DFT results

bare Ru(0001), reaction Ru(dmpd)2 → C14H21Ru* + H* (by C-H scission; Ru(dmpd)2 = bis(2,4-dimethylpentadienyl)ruthenium) at a full inhibitor layer of bis(dimethylamino)dimethylsilane (bound by SiMe2(NMe2)2 → SiC6H17N2* + ½ H2; 1.9 per nm²), 1.57 nm² cell / r²SCAN+rVV10 (remark: the inhibitors move aside, over an unknown barrier) / Bader charge of the reacting C atom at the transition state -0.09 e / Bader charge of the reacting H atom at the transition state -0.14 e
bare TiN(100), reaction IMe → C5H7N2* + H* (by C-H scission, on the surface's metal atoms; IMe = 1,3-dimethylimidazol-2-ylidene), 1.16 nm² cell / r²SCAN+rVV10 / Bader charge of the reacting C atom at the transition state 0.13 e / Bader charge of the reacting H atom at the transition state -0.18 e
bare Cu(111), reaction Hf(OtBu)4 → C16H35HfO4* + H* (by C-H scission; Hf(OtBu)4 = tetrakis(tert-butoxo)hafnium) at a full inhibitor layer of ethanol (bound by EtOH → C2H5O* + ½ H2; 4.7 per nm²), 1.48 nm² cell / r²SCAN+rVV10 (remark: an unconfirmed saddle; the inhibitors move aside, over an unknown barrier) / Bader charge of the reacting C atom at the transition state -0.18 e / Bader charge of the reacting H atom at the transition state -0.12 e
α-cristobalite SiO2(101) surface with a single-silanol density of 4.9 nm⁻², reaction O-SiMe3* + O → O-SiMe2(CH2)* + OH (hydrogen abstraction by a radical; following O-H* + SiMe3(NMe2) → O-SiMe3* + HNMe2; the grafted Si is bonded to one O of the surface), surface cell area 1.63 nm² / r²SCAN+rVV10 / Bader charge of the reacting C atom at the transition state -0.81 e / Bader charge of the reacting H atom at the transition state 0.24 e / Bader charge of the reacting O atom at the transition state -0.28 e
W (110), bare, reaction Ru(tmm)(CO)3 → C7H5O3Ru* + H* (by C-H scission; Ru(tmm)(CO)3 = tricarbonyl(trimethylenemethane)ruthenium) at a full inhibitor layer of acetylacetone (enol) (bound by Hacac → C5H7O2* + ½ H2; 2.7 per nm²), less one molecule per cell,, 1.48 nm² surface unit cell / r²SCAN+rVV10 / Bader charge of the reacting C atom at the transition state -0.64 e / Bader charge of the reacting H atom at the transition state -0.12 e
bare Ir(111), etch step CF4(g) → CF3 (on 1 Ir) + F (on 1 Ir) (CF4 breaking its C-F bond), 1.02 nm² cell / r²SCAN+rVV10 / Bader charge of the reacting C atom at the transition state 2.12 e / Bader charge of the reacting F atom at the transition state -0.60 e
Mo (110), bare, reaction Mo(CO)6 → Mo(CO)5* + CO* at a full inhibitor layer of methanesulfonic acid (bound by MeSO3H → CH3SO3* + ½ H2; 5.9 per nm²), less one molecule per cell,, 1.54 nm² surface unit cell / r²SCAN+rVV10 (remark: an unconfirmed saddle; the reference layer relaxed to a lower form) / Bader charge of the reacting C atom at the transition state 1.17 e
Pt (111), bare, reaction Ru(tmm)(CO)3 → C7H5O3Ru* + H* (by C-H scission; Ru(tmm)(CO)3 = tricarbonyl(trimethylenemethane)ruthenium) at a full inhibitor layer of aniline (bound by aniline → aniline*; 1.8 per nm²), 1.67 nm² surface unit cell / r²SCAN+rVV10 (remark: the inhibitors move aside, over an unknown barrier) / Bader charge of the reacting C atom at the transition state -0.14 e / Bader charge of the reacting H atom at the transition state 0.03 e
otherwise H-covered 4H-SiC(11-20), reaction SiCl4(g) → SiCl3* + Cl* (dissociative adsorption; SiCl3 goes to the C atom and Cl to the Si atom) at two bonded surface atoms (bare Si and bare C), 1.07 nm² cell / r²SCAN+rVV10 / Bader charge of the reacting C atom at the transition state -2.70 e / Bader charge of the reacting Cl atom at the transition state -0.78 e